Calculated properties

Q: What does evGW0@PBEsol give for Li2CdGeSe3Te in Cm?
A: The computed bandgap is 2.3 eV.

Q: What does PBEsol give for a neutral vacant Hg site in CuHgF5 in P-1 (28 atoms/cell)?
A: The total spin magnetic moment of the cell is 0.000 μ_B and the maximum site-projected spin moment is 0.759 μ_B.

Task: estimate the r2SCAN result for CsRbLa2O4 in P-6m2.
Answer: CBM effective mass 0.64 mₑ

Task: estimate the r2SCAN result for Sn-site Mo in L12 Pd3Sn (substitution level 1/8) (remark: doubtful: the moment doesn't fit the electron count, so bands are partly filled on this k-mesh).
Answer: total spin magnetic moment of the cell 1.711 μ_B and maximum site-projected spin moment 1.367 μ_B

Task: estimate the PBEsol0+SOC result for BeHgZn2Te4 in I-4.
Answer: computed max. energy gap near EF 2.451 eV and computed E_LUMO − E_HOMO 2.451 eV

Q: What does PBEsol+DMFT give for the (001) surface plane of ZrNbSn in I4/mmm (15.4 Å thick layer)?
A: The largest lasting magnetic moment of any d shell in the paramagnetic regime is 0.053 μ_B, the max. d-shell μ_inst is 1.716 μ_B and the ratio of the quasiparticle effective mass to the band mass is 1.036.

Task: estimate the SevenNet-0 (machine-learned potential) result for a neutral Mo vacancy (8-fold site) in V4Mo3Fe in P4/mmm (32-atom cell, from the pure elements).
Answer: defect formation energy 2.8 eV

Q: What does HSE06 give for Co2HfSi2 in Fmmm?
A: The computed bandgap is 0.0 eV.

Task: estimate the PBEsol result for Au substituting for Cu in MgScCu2Ga2 in P-3m1 (1 in 12).
Answer: DOS near EF (about ±0.4 eV) 0.418 states/eV per atom

Task: estimate the r2SCAN result for In substituting for Co in CsCl-type CoSi in Pm-3m (12.5% In).
Answer: DOS near EF (about ±0.4 eV) 0.550 states/eV per atom, spin polarization ratio near the Fermi energy -45.20 % and maximum site-projected spin moment 0.534 μ_B

Task: estimate the PBEsol result for Lu substituting for Sr in Sr2AlNbO6 in Fm-3m (1 in 8) (remark: doubtful).
Answer: total spin magnetic moment of the cell 0.135 μ_B and maximum site-projected spin moment 0.023 μ_B

Task: estimate the PBEsol+D3(BJ) result for Hg-site Pb in beta-HgS in F-43m (with 3.7% lead) (remark: doubtful).
Answer: total spin magnetic moment of the cell 0.248 μ_B and maximum site-projected spin moment 0.049 μ_B